Mg5ZnIn6 (space group #71) by DFT-r2SCAN => volume-normalized absorption cross section of a small nanosphere in water (400–700 nm) 5.0 μm²/μm³, volume-normalized absorption cross section of a small nanosphere in water (700–1350 nm) 2.0 μm²/μm³
NbNiPd (space group #59) by DFT-r2SCAN => electronic density of states at the Fermi level N(EF) 0.62 per eV per atom
La2Ga2Si (space group #12) by DFT-r2SCAN => unscreened Drude plasma energy 2.76 eV, minimum unscreened plasma energy over polarizations 2.56 eV, ħω of the lowest plasmon 13.18 eV, αs (opaque sample) 48 %, daylight transmittance of a 10 nm film 28 %, spectral width of the hyperbolic regime 0.00 eV
CdUBr6 (space group #12) by r2SCAN+rVV10 => calculated lowest direct bandgap 0.98 eV